Simulation summary

KPd2H (potassium palladium hydride) (Fd-3m, #227) by mBEEF → CBM effective mass 0.37 m_0
NaBaSb (P4/nmm) by DFT-r2SCAN → CBM effective mass 0.32 m_0